With SevenNet-l3i5+D3(BJ) (machine-learned potential), we obtain for Zr substituting for Y (site 1 of 2) in Y3Sc2InN6 (C2/m) (1 in 9) a substitution energy of -0.54 eV.

Calculations on O4 Pb3 Sr1 (Pm3̄m) with GGA-PBEsol yield an energy of formation of -1.45 eV/atom.

With PBEsol+SOC, we obtain for the (100) facet of Fe2 O3 Pr2 Se2 (I4/mmm) (3.9 Å thick layer) a largest spin moment on one atom of 3.141 μB.

With vdW-DF, we obtain for a substitutional Cl impurity at the Te site (site 3 of 3) in Ge1 La6 Te5 (C2/m) (1/15 substitution) a density of states within about 0.4 eV of the Fermi level of 0.636 states/eV per atom.

With GGA-PBEsol, we obtain for the (101̄1) facet of Al2 La4 Zn1 (R3̄m) (4.5 Å thick layer) a density of states within about 0.2 eV of the Fermi level of 1.445 states/eV per atom.

With GGA-PBEsol, we obtain for a neutral S vacancy (next to 4 Cd and 2 Mg) in Cd2 Mg2 S3 Te1 (Cmmm) (32-atom supercell, elemental reference states) a defect formation energy of 2.56 eV.

Calculations on AgGa7 (Fm-3m) with rev-vdW-DF2 (remark: doubtful) yield a density of states within about 0.4 eV of the Fermi level of 0.418 states/eV per atom.

With mBEEF, we obtain for CdHg3SeS3 (R3m) an energy of formation of -0.31 eV/atom.

Calculations on the (100) facet of Pb4 S1 Te3 (C2/m) (7.3 Å thick layer) with r²SCAN yield a mean distance to the nearest neighbour of 2.946 Å, a distance between the film's outermost nuclei of 7.066 Å and a shortest distance between two atoms of 2.846 Å.

Calculations on the (111) facet of Mg2 N1 Sc6 (Fm3̄m) (20.9 Å thick layer) with HSE yield a work function of 4.02 eV.

Calculations on a neutral Mo vacancy (site 1 of 2) in Co3 Mo2 Ru3 (Amm2) (cell size N_atoms = 32) with r²SCAN yield a mean outward shift of the defect site's first shell of neighbours of -0.033 Å and a largest shift of a host atom of 0.106 Å.

With r²SCAN, we obtain for the (001) facet of In2 Ni1 Y1 (Cmcm) (3.6 Å thick layer) a density of states within about 0.2 eV of the Fermi level of 1.083 states/eV per atom.

Calculations on a substitutional N impurity at the O site (next to 2 Ge) in Ba2 Cu1 Ge2 O7 (P4̄2₁m) (1/28 substitution) with GGA-PBEsol yield a net spin moment of the cell of 5 μB and a largest spin moment on one atom of 0.679 μB.

Calculations on a neutral Br vacancy in Br2 I2 Zr1 (P1̄) (cell size N_atoms = 30) with rVV10 (remark: doubtful: it relaxed to a cell whose proportions differ from the given one's by over 8%) yield a net spin moment of the cell of 1 μB and a largest spin moment on one atom of 0.295 μB.

Calculations on a substitutional S impurity at the O site in Cl1 Lu1 O4 Sb2 (P4/mmm) (1/16 substitution) with r²SCAN (remark: doubtful: the cells may differ in a second way, such as a distortion that only some of them made, so their differences needn't come from the stated change) yield a lattice constant a of 3.900 Å, a lattice constant c of 8.977 Å, a mean distance from the doped site to its 4 nearest neighbours of 2.651 Å and a change in volume per atom of 11.15 %.

Calculations on the (001) facet of cadmium selenide (P4₂/mnm) (8.6 Å thick layer) with PET-MAD-S 1.6 (machine-learned potential) yield a surface energy of 0.38 J/m2.